[DFT-r2SCAN] intermetallic Pt4Pb (I4/m): frequency of the lowest Γ-point optical mode (negative values denote imaginary frequencies) = 68.86 cm-1
[optB86b-vdW] intermetallic Rh3Ir (Pm-3m): frequency of the lowest Γ-point optical mode (negative values denote imaginary frequencies) = 157.7 cm-1
[PET-MAD-S 1.6 (machine-learned potential)] NbRhCu4 (F-43m), at 9 GPa: V/N = 12 Å³/atom
[DFT-r2SCAN] intermetallic CoMn (Pm-3m): net magnetic moment μ = 2.0 μB per atom
[DFT-HSE06] Ge2Sn4SiC (Amm2): V/N = 25 Å³/atom
[r2SCAN+D4] CuAlSeS (Pm): V/N = 24 Å³/atom
[DFT-PBEsol] Sc2InAl3N6 (scandium indium aluminum nitride) (P3m1): elastic modulus C13 = 94.52 GPa, elastic modulus C33 = 495.1 GPa, elastic modulus C44 = 130.7 GPa, polycrystalline Poisson's ratio ν (Hill average) = 0.234, isotropic aggregate V_P = 9.056 km s⁻¹, polycrystalline shear wave velocity = 5.337 km s⁻¹
[r2SCAN+D3(BJ)] Zr3SSe3Te2 (P3m1): E_f = -1.4 eV per atom
[r2SCAN-L] CsYSe2 (cesium yttrium selenide) (R-3m): m_h* (harmonic average over directions) = 0.517 m₀
[DFT-PBEsol] Zr3C2P (P63/mmc): elastic modulus C33 = 373.4 GPa, elastic modulus C44 = 166.0 GPa, polycrystalline Poisson's ratio ν (Hill average) = 0.228, isotropic aggregate V_P = 7.741 km s⁻¹, polycrystalline shear wave velocity = 4.594 km s⁻¹, Θ_D (elastic) = 621.7 K
[DFT-PBEsol] Cs2KAuF6 (cesium potassium gold fluoride) (Fm-3m) (remark: doubtful: a missing or small moment may come from starting with too little spin, or none): frequency of the lowest Γ-point optical mode (negative values denote imaginary frequencies) = -199.4 cm-1
[GFN1-xTB (tight binding)] B5N3PAs (Imm2), applied [001]–[100] shear of +1.5%: E_strain = 1.359 meV atom⁻¹, tangential stress = 3.463 GPa